## Ga4AlN5 [I-4]
HSE06 results
lowest zone-center optical phonon frequency (negative if imaginary): 200.7 cm^-1

## As$_{4}$B$_{4}$InN [#160], biaxially strained by -1.2% in the (10$\bar{1}$0) plane
PBE0 results
volume per atom: 13.8 Å^3/atom

## AsCaP$_{3}$Pd$_{2}$ [#44], +2.4% (001) biaxial strain, out-of-plane dimension fixed
PET-OMat-S (machine-learned potential) results
remark: without LO-TO splitting
highest Γ-point phonon frequency: 414 cm^-1

## SiP [I4mm]
optB88-vdW results
basal-plane resistivity scaling figure of merit (ρ$_{0λ}$): 7.811 10⁻¹⁶ Ω m²
(ρλ)_c: 60.33 10⁻¹⁶ Ω m²